| Formula | Case | Method | Remark | Equilibrium defect charge for any Fermi-level position in the band gap of 4H-SiC [e] |
|---|---|---|---|---|
| missing O atom near the SiO2-on-4H-SiC interface on the polar faces (model 3) | 0.6 Å into the amorphous SiO2 from interface 2, the C face, (000-1), of 4H-SiC against SiO2, at a site bonded to 1 C + 1 Si | r2SCAN | one site in one model; shallow levels aren't counted | 0.00 |